DFT results

Formula	System	Method	Remark	Infrared intensity (per cell, summed over both in-plane directions) [km/mol]
amorphous SiO2 surface with 4.1 OH groups per nm²	band of the bend of CH bonded to two C and Hf (the 6th highest in wavenumber of 6 such; 3 modes per cell) at the reacting site before the step O-H* + (O)2Hf(C5H5)(NMe2)* → (O)3Hf(C5H5)* + HNMe2 (earlier: HfCp(NMe2)3 binds at O-H and loses NMe2 as HNMe2, then the grafted group loses NMe2 as HNMe2 to another O-H), 1.5 nm² supercell	GGA-PBEsol	not checked against measurements; one small patch, and a learned potential made the glass; rough, from few k-points	7.2